Calculations on the (101) face of Ta-Al compound Ta2Al (No. 140) (d_slab = 9.9 Å) with DFT-PBEsol yield a specific surface energy of 2.55 J m⁻².
Calculations on the (110) surface of V2MoRu3 (P4/mmm) (8.2 Å film) with DFT-PBEsol yield a specific surface energy of 2.86 J m⁻².
With DFT (LDA), we obtain for the (100) face of Ru4NiSi5 (ruthenium nickel silicide) (No. 12) (d_slab = 17.6 Å) (remark: doubtful: it includes the strain energy of another functional's geometry) a specific surface energy of 1.96 J m⁻².
Calculations on the (001) face of cobalt(II) tellurite (CoTeO3) (No. 62) (d_slab = 5.3 Å) with DFT-HSE06 (remark: not the ground state) yield a specific surface energy of 0.28 J m⁻².
With MACE-MPA-0 (machine-learned potential), we obtain for the (110) surface of MnNiN2 (I-42d) (4.5 Å film) a specific surface energy of 0.83 J m⁻².
Calculations on the (010) surface of Ca3Pd2Sn3 (C2/m) (9.2 Å film) with PET-OMAD-S (machine-learned potential) (remark: doubtful: the cells may differ in a second way, such as a distortion that only some of them made, so their differences needn't come from the stated change) yield a specific surface energy of 0.85 J m⁻².
With SevenNet-l3i5 (machine-learned potential), we obtain for the (010) surface of LaVOSe2 (C2/m) (5.8 Å film) a specific surface energy of 0.65 J m⁻².
Calculations on the (100) face of Y-Pt-Au compound YPtAu2 (No. 139) (d_slab = 8.1 Å) with DFT-PBEsol yield a specific surface energy of 1.57 J m⁻².
With DFT-HSE06, we obtain for the (110) surface of TiTaWAl (P4mm) (9.2 Å film) (remark: doubtful: it includes the strain energy of another functional's geometry) a specific surface energy of 2.55 J m⁻².
With DFT-HSE06, we obtain for the (110) face of La-Y-Ru-Cu compound LaYRuCu (No. 216) (d_slab = 9.8 Å) (remark: doubtful: it includes the strain energy of another functional's geometry) a specific surface energy of 0.96 J m⁻².
With DFT-HSE06, we obtain for the (100) surface of BaMgY2O5 (Immm) (7.5 Å film) a specific surface energy of 1.19 J m⁻².
With HISS, we obtain for the (100) face of Fe2Co5Ge (iron cobalt germanide) (No. 55) (d_slab = 12.2 Å) (remark: doubtful: it includes the strain energy of another functional's geometry) a specific surface energy of 1.76 J m⁻².